HISS gives FeGa2Si [P63/mmc, No. 194] (-1.2% equibiaxial strain in (0001)) a wavenumber of the lowest-lying optical phonon at the Brillouin zone centre (negative if imaginary) of 112.0 cm⁻¹.
PET-OMat-S (machine-learned potential) gives TiVN [P4/nmm] a wavenumber of the lowest-lying optical phonon at the Brillouin zone centre (negative if imaginary) of 183.9 cm⁻¹.
DFT (r2SCAN) predicts that ordered ZnS0.6Te0.4 [C2, No. 5] (+3% strain along [010], no Poisson relaxation) has a wavenumber of the lowest-lying optical phonon at the Brillouin zone centre (negative if imaginary) of 76.05 cm⁻¹.
MACE-MPA-0 (machine-learned potential) predicts that AlB3As4 [R3m, No. 160] (at 8 GPa) has a wavenumber of the lowest-lying optical phonon at the Brillouin zone centre (negative if imaginary) of 59.98 cm⁻¹.